compound & symmetry & theory & bulk modulus [GPa] \\
\hline
CsRbCa$_{2}$Sb$_{2}$ & P4mm, #99 & DFT (PBEsol) & 19 \\